DFT results

Formula; System; Method; Remark; Preferred charge state with EF at the top of the valence band of orthorhombic Hf₀.₅Zr₀.₅O₂ [e]; Stable charge state with the Fermi level at the CBM of orthorhombic Hf₀.₅Zr₀.₅O₂ [e]
O vacancy with added F near the interface of orthorhombic Hf0.5Zr0.5O2(100) on amorphous SiO2; in orthorhombic Hf₀.₅Zr₀.₅O₂, 0.7 Å from interface 1; TASK; "one site in one model; shallow levels aren't counted"; 1; -1